Calculated properties

YSc2AlN4 [R-3m, no. 166]; M06-SX; calculated lowest direct bandgap 2.665 eV
AlInN2 [P-4m2, no. 115]; DFT-HSE06; calculated lowest direct bandgap 2.254 eV [measured: Al0.5In0.5N (alloy, wurtzite, P63mc): optical gap 2.56 eV (film, sputtered on sapphire, degenerate n-type 10^20-10^21 cm-3, Burstein-Moss shifted)]
PdPtBr6 [R-3, no. 148]; PET-MAD-S 1.6 (machine-learned potential); single-crystal elastic constant C44 14.55 GPa; polycrystalline Poisson's ratio ν (Hill average) 0.322; polycrystalline longitudinal sound velocity 3.020 km/s; vt (polycrystal) 1.546 km/s; Debye temperature from elastic wave velocities 175.2 K
Ta2O5 [Pmmn, no. 59], +0.8% equibiaxial strain in (100); DFT-r2SCAN; Γ-point frequency of the computational cell's topmost phonon branch 986.6 cm⁻¹; energy relative to the unstrained structure 2.033 meV atom⁻¹; average of the two in-plane principal stresses (tension taken as positive) 2.900 GPa
BaPd2Pt2Ag [Imm2, no. 44]; SevenNet-0 (machine-learned potential); bulk modulus B0 100 GPa
In2Ga2NAs3 [Cm, no. 8]; GFN1-xTB (tight binding); min. optical phonon freq. at Γ (imag. as negative) -25.58 cm⁻¹
TiNbCr4 [F-43m, no. 216]; LDA (VWN); mean density of states in a window of roughly ±0.2 eV centred on EF 0.703 states/eV per atom
Sc2RuNi [P4/mmm, no. 123]; AM05; V/N 15.6 Å^3/atom
Rb2CsKAg4S4 [C2/m, no. 12], +2% biaxial strain parallel to (100), zero out-of-plane strain; DFT-r2SCAN; energy relative to the unstrained structure 7.558 meV atom⁻¹; average of the two in-plane principal stresses (tension taken as positive) 2.104 GPa
Li2TlGaTe4 [I-4, no. 82], ε_[001] = +2%, uniaxial; PBEsol+D3; energy relative to the unstrained structure 0.766 meV atom⁻¹; stress along the uniaxial loading direction (positive for tension) 0.415 GPa
ZrAuAl2 [P4/mmm, no. 123]; DFT-r2SCAN; phonon resistivity ρph perpendicular to c at T = 300 K 16.25 uOhm cm; phonon contribution to the c-axis resistivity at 300 K 14.13 uOhm cm; electron-phonon coupling constant λ 0.351; electronic MFP λe (T = 300 K) 9.429 nm
Ca2BrF3 [Pn-3m, no. 224]; DFT-r2SCAN; formation energy from the elements -3.38 eV per atom
Au2N2C2SO [Pm, no. 6]; r²SCAN+D3(BJ); min. optical phonon freq. at Γ (imag. as negative) 32.57 cm⁻¹
In2B3As3Sb2 [Imm2, no. 44], under 16 GPa pressure; DFT (LDA); calculated E_gap 0.00 eV
AgGaS2 [Cc, no. 9]; DFT-HSE06; calculated lowest direct bandgap 2.275 eV [measured: AgGaS2 (I-42d): band gap 2.73 eV (direct)]
TaNbCu3Al3 [P4mm, no. 99]; BEEF-vdW; mean density of states in a window of roughly ±0.2 eV centred on EF 0.536 states/eV per atom
YAgSeS [P3m1, no. 156], superlattice period 2 + 2; DFT-HSE06; calculated E_gap 2.82 eV
CaIr2SiGe [I4mm], +2% biaxial strain in the (100) plane, other dimensions held; DFT-r2SCAN; min. optical phonon freq. at Γ (imag. as negative) 117.4 cm⁻¹
CaSnN2 [I-42d, no. 122]; DFT-PBEsol (remark: doubtful: the cell is unstable against strain in DFT); single-crystal elastic constant C11 238.6 GPa; single-crystal elastic constant C12 69.01 GPa; single-crystal elastic constant C13 80.83 GPa; single-crystal elastic constant C33 68.29 GPa; single-crystal elastic constant C44 58.30 GPa
CsPN2 [Fd-3m, no. 227]; MACE-MPA-0 (machine-learned potential); formation energy from the elements -0.36 eV per atom
matlockite-type SrFI; DFT-PBEsol; min. optical phonon freq. at Γ (imag. as negative) 57.27 cm⁻¹; direction-averaged optical dielectric constant 3.645; mean long-wavelength refractive index 1.909; double refraction (ne − no) -0.097
L21 ScCo2Sn, under 5 GPa pressure; DFT-r2SCAN; min. optical phonon freq. at Γ (imag. as negative) 199.4 cm⁻¹
Ti2MoGa [Fm-3m]; PET-OMAD-S (machine-learned potential); polycrystalline longitudinal sound velocity 5.546 km/s; vt (polycrystal) 2.600 km/s; Debye temperature from elastic wave velocities 352.0 K
LaRuGeN [P4/nmm, no. 129]; PBEsol+DMFT; max. long-lived d moment (PM state) 0.141 μ_B; max. d-shell μ_inst 1.476 μ_B; quasiparticle mass enhancement 1.164